According to r²SCAN on HSE06 geometries, Pt on Si's site in diamond cubic Si (Fd-3m) (charge +1, spin 1/2, about C3v symmetry, nucleus: Pt with 4 Si at 2.36 to 2.37 Å, part of the defect, 2.37 Å from the atom with the most spin) (remark: transition-metal guests' couplings missed their lab check; much of the isotropic part may be the PAW potential's error; the orbital term is left out, and may be large; in a test radical the isotropic part was over 25% off the all-electron value) has an isotropic hfcc for ¹⁹⁵Pt of -331 MHz.
According to r²SCAN on HSE06 geometries, a Pt interstitial defect in quartz (silicon(IV) oxide) (P3$_{2}$21, no. 154) (charge -1, spin 1/2, about C1 symmetry, nucleus: Pt with 1 Si at 2.20 Å and 2 O at 2.34 to 2.35 Å, part of the defect and with the most spin) (remark: transition-metal guests' couplings missed their lab check; this charge is never the stable one; much of the isotropic part may be the PAW potential's error; the orbital term is left out, and may be large; in a test radical the isotropic part was over 25% off the all-electron value) has an isotropic hfcc for ¹⁹⁵Pt of 14304 MHz.
According to DD-PBE0 on HSE06 geometries, Pt substituting for Si in β-trisilicon tetranitride (P6$_{3}$/m, no. 176) (charge -3, spin 1/2, about C1 symmetry, nucleus: Pt with 4 N at 2.00 to 2.28 Å and 1 Si at 2.30 Å, part of the defect and with the most spin) (remark: transition-metal guests' couplings missed their lab check; much of the isotropic part may be the PAW potential's error; the orbital term is left out, and may be large) has an isotropic hfcc for ¹⁹⁵Pt of 2108 MHz.